Computed values

At the rVV10 level, AtBr3 (Cmc2_1) shows a density of 5.270 g/cc, a mean nearest-neighbor separation of 2.776 angstrom, a lattice constant a of 7.048 angstrom, a b-axis length of 9.383 angstrom, a cell length c of 8.571 angstrom and an average distance between each Br atom and its closest neighbour of 2.798 angstrom.

At the r2SCAN level, W3MoGeSi7 (Imm2) shows a lattice constant a of 4.560 angstrom, a b-axis length of 9.121 angstrom and a cell length c of 7.851 angstrom.

According to RS-DDH, ordered NaSe0.75S0.25 (P3m1) has a calculated energy gap of 1.8 eV.

At the r2SCAN level, SrPd2As3P (Imm2) shows a formation enthalpy of -0.5 eV atom⁻¹.

At the r2SCAN+rVV10 level, a two-dimensional (2D) nanosheet of SnGe2Te3 (P3m1) (1 ML) shows a cleavage energy of 0.8 J m⁻².

At the r2SCAN+rVV10 level, a neutral vacancy on the Fe sublattice (V_Fe) (site 1 of 4) in ordered W0.25Mo0.75Fe2 (P3m1) (calculated in a cell of 36 atoms) shows a mean density of states in a window of roughly ±0.4 eV centred on EF of 0.790 states/eV per atom, a spin polarization near the Fermi level of -2.25 %, a net spin magnetisation per cell of 60.44 μB and a largest single-site spin moment (m_max) of 2.865 μB.

At the HSE06+D3(BJ) level, a P-on-Se substitution (P_Se) (site 4 of 7) in Hf2Zr3Se7Te3 (P1) (substituted fraction x = 1/14) shows a substitutional energy of 1.8 eV.

According to r2SCAN, MgLaNi2P2 (magnesium lanthanum nickel phosphide) (P-3m1) has a mean density of states in a window of roughly ±0.4 eV centred on EF of 0.437 states/eV per atom.

At the BEEF-vdW level, a sheet of In5GaTeSe5 (remark: doubtful) shows an IP of 5.9 eV.

At the PBEsol level, the (100) surface of Fe4ZnGa (C2/m) (3.5 Å film) shows a mean nearest-neighbor separation of 2.252 angstrom, a z_max − z_min of the slab's atomic positions of 2.788 angstrom and a shortest interatomic contact of 2.136 angstrom.

According to PET-OMat-S (machine-learned potential), a neutral interstitial N atom (N_i) in Zr5Si2As (Fmmm) (32-atom host supercell, chemical potentials taken from the elemental phases) has an E_f of -2.1 eV.

At the r2SCAN level, a Te-on-Se substitution (Te_Se) in Rh2AgSe4 (rhodium silver selenide) (I4_1/amd) (substituted fraction x = 1/16) shows a substitutional energy of 0.2 eV.

At the HSE06 level, the (100) surface of intermetallic BaAu2Ga2 (I4/mmm) (film thickness 4.5 Å) shows a mean density of states in a window of roughly ±0.2 eV centred on EF of 0.569 states/eV per atom.

According to HISS, the (110) surface of tetragonal molybdenum(IV) oxide (film thickness 9.8 Å) has a largest single-site spin moment (m_max) of 1.590 μB.

According to r2SCAN+rVV10, a neutral Ti-on-V antisite in TiV2Mn (Immm) (36-atom cell) has a mean density of states in a window of roughly ±0.4 eV centred on EF of 0.975 states/eV per atom.

At the PET-OMat-S (machine-learned potential) level, the (10-10) surface of intermetallic Sc3Ru2IrAl3 (P-62m) (film thickness 11.7 Å) shows a surface energy per unit area of 1.5 J m⁻².

According to DD-r2SCANH, distrontium cerium oxide (Pbam) has a calculated widest DOS gap near the Fermi level EF of 5.191 eV and a calculated gap between the highest occupied and lowest unoccupied levels of 5.191 eV.

According to PET-OMAD-S (machine-learned potential), the (001) surface of intermetallic RuRh2 (I4/mmm) (film thickness 22.7 Å) has a surface energy per unit area of 2.4 J m⁻².

According to PET-OMat-S (machine-learned potential), intermetallic Sc5Zn4Al (P4/mmm) has a C44 of 68.15 GPa, a VRH Poisson's ratio of 0.273, a vL (polycrystal) of 5.306 km s⁻¹, a polycrystalline shear wave velocity of 2.964 km s⁻¹ and a ΘD (elastic) of 368.4 K.

At the r2SCAN level, MnBi2S4 (I41/amd) shows a largest single-site spin moment (m_max) of 4.349 μB.

According to LDA, C15 TiCo2 (Fd-3m) has a mean density of states in a window of roughly ±0.4 eV centred on EF of 1.395 states/eV per atom.

At the r2SCAN level, TiBiO4 (Cmcm) shows a formation enthalpy of -2.1 eV atom⁻¹.

At the HSEsol level, the (001) surface of VAlF5 (vanadium aluminum fluoride) (Immm) (film thickness 7.6 Å) shows an IP of 8.0 eV.

According to SevenNet-0 (machine-learned potential), a neutral vacancy on the Al sublattice (V_Al) (next to 4 Ag and 8 Al) in intermetallic Ag6Al5 (Cm) (Al-rich case, periodic cell with 33 atoms) has an E_f of 0.4 eV.

According to SCAN+rVV10, MgNi2P2 (magnesium nickel phosphide) (I4/mmm) has a mean density of states in a window of roughly ±0.4 eV centred on EF of 0.413 states/eV per atom.

At the r2SCAN level, an Ir-on-Cu substitution (Ir_Cu) (site 2 of 2) in kesterite Cu2ZnGeTe4 (substituted fraction x = 1/8) (remark: doubtful) shows a substitutional energy of 1.6 eV.

According to HISS, the (010) surface of BaSrCrO4 (barium strontium chromium oxide) (P2_1/m) (film thickness 14.4 Å) has a calculated energy gap of 4.0 eV.

At the r2SCAN+rVV10 level, a Pd-on-Rh substitution (Pd_Rh) in intermetallic CrRh2Pt (P4/mmm) (substituted fraction x = 1/16) shows a mean density of states in a window of roughly ±0.4 eV centred on EF of 1.036 states/eV per atom, a spin polarization near the Fermi level of 33.18 %, a net spin magnetisation per cell of 16.33 μB and a largest single-site spin moment (m_max) of 2.866 μB.

According to PBEsol, LaPd2Ga (R-3m) has a lowest zone-centre optic mode frequency (negative when imaginary) of 89.53 cm^-1.

At the r2SCAN+D3(BJ) level, a Ge-on-Bi substitution (Ge_Bi) (6-fold site) in laitakarite (Bi4Se3) (substituted fraction x = 1/16) shows a lattice constant a of 4.210 angstrom, a cell length c of 41.23 angstrom, a doped-site bond distance d_avg, averaged over the 6 nearest neighbours of 2.932 angstrom and a lattice volume change on a per-atom basis of -1.511 %.

According to HSE06, a Cd-on-Sb substitution (Cd_Sb) in Pt5SnSb (platinum tin antimonide) (P4/mmm) (substituted fraction x = 1/4) has a mean density of states in a window of roughly ±0.4 eV centred on EF of 0.195 states/eV per atom.

According to r2SCAN+SOC, the (010) surface of HfMoN2 (hafnium molybdenum nitride) (Pnma) (film thickness 4.5 Å) has a mean density of states in a window of roughly ±0.2 eV centred on EF of 0.505 states/eV per atom.